First-principles data

formula; symmetry; system; functional; remark; result
gas-phase reaction Pd(allyl)2 → Pd(allyl) + allyl; -; -; a collision-limit estimate on r2SCAN-D4//PBE0-D3(BJ); not checked against measurements; "log10 of an upper bound on the high-pressure rate constant in s⁻¹ at 200 °C -11.9; log10 of an upper bound on the high-pressure rate constant in s⁻¹ at 300 °C -6.3; log10 of an upper bound on the high-pressure rate constant in s⁻¹ at 400 °C -2.3"
periclase (magnesium monoxide); -; H_{i}-H_{i}, charge -1, spin 1/2, about D2h symmetry, nucleus: O with 4 Mg at 1.90 to 2.04 Å and 2 H at 2.02 Å, 2.02 Å from the atom with the most spin, mean of 2 alike; r2SCAN on HSE06 geometries; this charge is never the stable one; "¹⁷O quadrupole coupling constant 3.13 MHz; net unpaired spin inside the atomic Voronoi polyhedron 0.033 electrons"
gas-phase dissociation GeH2MeCl → GeH2Cl + CH3; -; -; CCSD(T)//ωB97X-D3(BJ); not checked against measurements; bond cleavage energy at 0 K 3.41 eV
amorphous In-Ga oxide (In:Ga = 3:1); -; "In atom (bonded to 4 O; 3.46 Å from the defect) at an O vacancy (charge +2; the missing O was bonded to 2 In and 1 Ga; nearest metals In at 2.1 Å, Ga at 2.4 Å, In at 2.8 Å, In at 3.1 Å and In at 3.5 Å)"; LAK on r2SCAN geometries; "such values missed their lab check, which had only other elements; a learned potential made the glass; includes a lasting rearrangement of the glass"; indium-115 quadrupolar coupling C_Q -182 MHz
interstitial oxygen just below the aluminum-terminated (110) surface of Al3Ta; -; 7 O* per cell, areal density 10.0 nm⁻², weakest-binding one moved to its minimum-energy site 2.15–5 Å under the surface, other O* staying adsorbed; rev-vdW-DF2; "this method missed its lab check on pure metals; reference state: metastable, as a structure with one of the layer's atoms under the surface lies lower"; energy with respect to surface-adsorbed O 1.80 eV
aqueous Ga–N cleavage intermediate of Ga(OH)2(H2O)-NHGa(OH)2(H2O) (cluster model for GaN) with H2SO4 as the attacking reagent; -; "3 further explicit waters, etchant at 1 mol/L, its parts already together, a path on which the metal first binds the new group; at this point: with the bond whole and a new group other than water on the metal"; ωB97M-V/SMD//B3LYP-D4; -; "WBI of the Ga–N bond to the leaving group 0.53; IAO charge on the central Ga atom 1.33 e; leaving-nitrogen IAO charge -0.95 e"
sphalerite-type ZnO with Li and In occupying 4.17% and 4.17% of the cation sublattice, respectively; -; no applied stress, one SQS realization with cell contents Zn44Li2In2O48; PBEsol; not checked against measurements; a-axis length 4.561 angstrom
β-Si3N4(0001) with 6.0 NH2/nm² and 6.0 NH/nm²; -; "band of the symmetric C-H stretch of CH3 bonded to C (mixed with the antisymmetric C-H stretch of CH3 bonded to O; 2 modes per cell) at the reacting site after the step N-H* + Hf(MeCp)2Me(OMe) → N-Hf(MeCp)2(OMe)* + CH4, computational cell 1.5 nm² in area"; PBEsol; the product may have lower forms; mean bond length ⟨r⟩ of the stretching bonds 1.104 angstrom
Cl impurity at the Σ9 (114)[1-10] symmetric tilt grain boundary in body-centered cubic Mo; -; energetically preferred interstitial position, 0.84 nm² of boundary area per solute atom; r2SCAN; this method missed its lab check; segregation energy from substitutional solution in bulk molybdenum (negative when the solute is bound) -2.60 eV
the reaction SiH4* → SiH3* + H* on Si-terminated C54-TiSi2(111) precovered with 8.8 Br per nm²; -; 1.36 nm² cell; harmonic transition-state theory on r2SCAN+rVV10//rev-vdW-DF2; "the same calculation in rev-vdW-DF2 missed its lab check on clean surfaces' barriers; the layer has a lower arrangement that the search missed; the barrier may be too high, as the path starts above the reactants' lowest state; the surface itself rearranges; counts from the reactant's rearranged layer; the top may be too high, as its layer is in a higher form than the reactant's; the search may have missed a lower arrangement of the layer; may include a further rebuilding of the surface; the layer is metastable"; log10 of the reactive sticking coefficient at 300 °C, neglecting site blocking by the layer -11.1
CH3CHCH* → CH2CHCH* + H* on the Si-terminated NiSi2(111) surface; -; -; rev-vdW-DF2; not checked against measurements; surface reaction energy ΔE, each adsorbate in its own cell 0.10 eV
gas-phase reaction MoOI3 → MoI3 + O; -; -; a collision-limit estimate on PBE0-D3(BJ) with Lindemann falloff; not checked against measurements; log10(k_max / s⁻¹) at 300 °C in 100 Pa N2, with k_max an upper bound on the rate constant -35.8
interstitial H in amorphous InGaZnO4; -; 168-atom sample no. 4, Fermi level at the conduction band minimum, against ½H2; r2SCAN; "a learned potential made the glass; the activation energy is too high, to judge by measurements"; ΔEf(min) + ΔEm(long-range) for charge state +1 0.20 eV
the gas-phase dissociative electron attachment e⁻ + InHFCl → InHCl⁻ + F; -; -; ωB97M-V//ωB97X-D3(BJ); not checked against measurements; thermochemical threshold at 0 K 2.61 eV
Si2N2O; Cmc21; O on N's site next to interstitial H, charge 0, C1 symmetry, local vibrational mode: the highest of 2, mainly a stretch of Si-H; PBEsol at r2SCAN's lattice; -; harmonic vibrational frequency 2274 cm-1
zinc-blende indium monoantimonide; -; O_{i}, under the most favourable growth conditions for the dopant, Δμ_O = -2.92 eV relative to the elemental phase; r2SCAN+rVV10 with HSE06 band edges; "an unsure finite-size correction; a lower state may be missing; not checked against measurements"; "formation energy at the VBM for charge state 0 1.88 eV; E_form (EF at midgap) 1.88 eV"
diamond cubic elemental silicon; -; In_{Si}-C_{i}, charge 0, spin 1/2, about Cs symmetry, nucleus: Si with 4 Si at 2.33 to 2.36 Å, 3.41 Å from the atom with the most spin, mean of 2 alike; DD-PBE0 on HSE06 geometries; "sensitive to the k-mesh; the isotropic part lacks core polarization"; "Fermi-contact hyperfine coupling a for silicon-29 -24.4 MHz; axial component b of the ²⁹Si hyperfine tensor (A∥ = a + 2b) -5.57 MHz"
BuOH adsorbed on amorphous SiO2 with 4.1 OH per nm²; -; molecular adsorption, coverage 0.69 nm⁻²; r2SCAN+rVV10; "this method missed its lab check; one small patch, and a learned potential made the glass; the surface is metastable, as it has a lower form"; adsorption energy (negative if bound) -1.19 eV
the gas-phase dissociative ionization e⁻ + MoO2Cl(OEt) → MoO2Cl + OEt⁺ (rearranged) + 2 e⁻; -; -; PBE0-D3(BJ)//ωB97X-D3(BJ); not checked against measurements; thermochemical threshold at 0 K 10.47 eV
slab model of the orthorhombic Pbcn HfO2 (010) surface (free-standing, 5 cation layers); -; indexing cell: 4.9 × 5.7 × 5.2 Å, adsorbates: none; LDA on r2SCAN+rVV10 geometries; not checked against measurements; "γ_surf (mean of both faces) 1.63 J/m²; energy measured from that of the bulk P21/c monoclinic structure 702.4 meV per cation; relative energy of the parent bulk polymorph, referenced to bulk monoclinic P21/c 184.9 meV per cation; abs(E_vac(top face) − E_vac(bottom face)) 0.01 eV"
Al3Sc; Pm-3m; free-standing 2.16 nm diameter [100] nanowire, 88 atoms per repeat, as Al66Sc22, 300 K, current along the wire; RPBE on rescaled r2SCAN geometries; "not checked against measurements; the k-mesh may miscount a channel"; "ballistic conductance G with a rigid -0.2 eV shift of the Fermi level 21.2 G₀; ballistic conductance G with a rigid -0.1 eV shift of the Fermi level 17.9 G₀; ballistic conductance G with a rigid +0.1 eV shift of the Fermi level 19.3 G₀; ballistic conductance G with a rigid +0.2 eV shift of the Fermi level 18.8 G₀"
glassy Hf2Si2O5N2; -; reaction Si-O + HF → Si-F + H-O of one molecule with one Si-O bond, at one 1.68 Å bond picked as typical, with the attacked Si bonded to 2 O and 2 N, and the leaving O to 1 Si and 2 Hf at angles of 92° and 127° to the bond, in the product; r2SCAN+rVV10; "a learned potential made the glass; other bonds change too; the attacked bond doesn't fully break"; "distance of the departing oxygen atom from the attacked silicon atom 1.96 angstrom; separation between the Si under attack and the incoming molecule's F 1.65 angstrom; distance between the F of the molecule and the transferred H 2.51 angstrom; distance between the leaving O and the transferred H 0.99 angstrom"
gaseous Hf(MeCp); -; name: (methylcyclopentadienyl)hafnium; CCSD(T)//ωB97X-D3(BJ); "not checked against measurements; a ground state's spin is unsure; spin-contaminated; more diffuse functions might bind the anion more"; VDE of the anion 0.36 eV
the third transition state in the aqueous cleavage of the Si-O bond of Si(OH)3-OSiH3 (a cluster model of SiO2) by HF; -; "3 further explicit waters, etchant at 1 mol/L, associative path; at this point: Si-O breaks"; ωB97M-V/SMD//B3LYP-D4; -; "WBI of the Si–O bond to the leaving group 0.19; IAO charge on the central Si atom 1.96 e; leaving-oxygen IAO charge -0.87 e"